sX-LDA gives the Na$_{2}$CdSnS$_{4}$(100) surface (I-4, no. 82) (9.7 Å thick film) an ionization potential of 6.30 eV.
r2SCAN gives the Tl$_{3}$OAt(10-10) surface (P6$_{3}$/mmc, no. 194) (12.4 Å thick film) an ionization potential of 5.21 eV.
HSE06 gives a film with its surfaces parallel to the (001) planes of Ba$_{2}$CoN$_{2}$ (around 13 Å in thickness, indices relative to the ordered structure's axes, outermost N exchanged for P) (remark: doubtful) an ionization potential of 1.31 eV.
HSE06 predicts that the CsRbAuCl(11-20) surface (R3m, no. 160) (14.4 Å thick film) has an ionization potential of 4.75 eV.
HSE06 gives the MgLa$_{2}$SnO$_{6}$(11-20) surface (R-3, no. 148) (5.7 Å thick film) an ionization potential of 6.65 eV.
SOGGA predicts that the KNaTl$_{2}$O$_{2}$(010) surface (Cm, no. 8) (5.3 Å thick film) has an ionization potential of 3.30 eV.
PBEsol predicts that the GeTe$_{2}$(001) surface (C2/c, no. 15) (11.5 Å thick film) has an ionization potential of 5.12 eV.
HSE06 gives the (100) surface of Ga4NPAs2 (I-42m) (5.3 Å film) an ionization potential of 5.15 eV.
HSE06 gives the Sr$_{2}$TeH$_{2}$(100) surface (I4/mmm, no. 139) (8.2 Å thick film) an ionization potential of 2.84 eV.
HSE06 gives the CsAsF$_{4}$(100) surface (C2, no. 5) (7.6 Å thick film) an ionization potential of 7.73 eV.
HSE06 predicts that the Pb$_{2}$SnSTe$_{2}$(11-20) surface (P3m1, no. 156) (4.4 Å thick film) has an ionization potential of 5.11 eV.
r2SCAN predicts that a film with its surfaces parallel to the (010) planes of ScBiS$_{2}$ (film thickness ca. 7 Å, Miller–Bravais indices {11-20} in the hexagonal parent, La substitution at the outermost Sc positions) (remark: doubtful: the cells may differ in a second way, such as a distortion that only some of them made, so their differences needn't come from the stated change) has an ionization potential of 2.92 eV.
N12-SX gives the SrCuSeF(100) surface (P4/nmm, no. 129) (4.0 Å thick film) an ionization potential of 4.23 eV.
HSE06 gives a film with its surfaces parallel to the (110) planes of Al$_{2}$Se$_{3}$ (≈7 Å thick, Se → Te substitution at the outermost Se sites) an ionization potential of 6.20 eV.
HSEsol gives the LiCaCoH$_{6}$(110) surface (F-43m, no. 216) (9.4 Å thick film) an ionization potential of 6.52 eV.
LDA gives the Ga$_{2}$NP(010) surface (Cm, no. 8) (8.8 Å thick film) an ionization potential of 5.15 eV.
r²SCAN+D3(BJ) gives a 2D sheet of TeSe$_{2}$ (C2/m, no. 12) (4-layer-thick film) an ionization potential of 4.89 eV.
HSE12 predicts that the Mg$_{2}$RuH$_{6}$(111) surface (Fm-3m, no. 225) (11.4 Å thick film) has an ionization potential of 6.42 eV.
HSE06 predicts that the Cd$_{2}$ZnWO$_{6}$(010) surface (P2$_{1}$/c, no. 14) (5.5 Å thick film) has an ionization potential of 7.34 eV.
r2SCAN predicts that the Ag$_{3}$GeS$_{4}$(110) surface (Pmn2$_{1}$, no. 31) (10.2 Å thick film) has an ionization potential of 5.95 eV.
PBEsol predicts that a film with its surfaces parallel to the (100) planes of EuZnSbF (≈8 Å thick, Sb → P substitution at the outermost Sb sites) has an ionization potential of 2.46 eV.
rev-vdW-DF2 gives a 2D sheet of LuH$_{2}$Br (R-3m, no. 166) (1 layer thick) an ionization potential of 4.84 eV.
PBEsol gives the BeZn$_{3}$S$_{4}$(100) surface (I-42m, no. 121) (7.8 Å thick film) an ionization potential of 6.30 eV.
LDA predicts that a 2D sheet of MgMn$_{2}$O$_{8}$ (P-3m1, no. 164) (3-layer-thick film) has an ionization potential of 8.66 eV.
r2SCAN predicts that the MgHg$_{4}$STe$_{4}$(100) surface (I-4m2, no. 119) (4.5 Å thick film) has an ionization potential of 5.43 eV.
r²SCAN+D3(BJ) gives a 2D sheet of TaMoReSe$_{6}$ (Cm, no. 8) (2-layer-thick film) (remark: doubtful) an ionization potential of 5.11 eV.
mBEEF gives the Pb$_{3}$Sn$_{3}$SeTe$_{5}$(110) surface (P2/m, no. 10) (7.7 Å thick film) an ionization potential of 5.07 eV.
r2SCAN gives a (11-20) film of In4NP3 (about 10 Å thick, with Sb for the outermost P) an ionization potential of 5.05 eV.
PBEsol predicts that the Li$_{2}$TlAsI$_{6}$(10-10) surface (R-3, no. 148) (8.3 Å thick film) has an ionization potential of 6.07 eV.
r2SCAN predicts that the Sr$_{3}$AsBi(100) surface (Pmmn, no. 59) (9.6 Å thick film) has an ionization potential of 4.00 eV.
rev-vdW-DF2 predicts that the (010) surface of AgCuO2 (P21/c) (6.5 Å film) has an ionization potential of 5.45 eV.
HSE06+D3 gives a 2D sheet of ordered Sn$_{0.5}$Ge$_{0.5}$Se$_{2}$ (P2$_{1}$/m, no. 11) (1 layer thick) an ionization potential of 6.31 eV.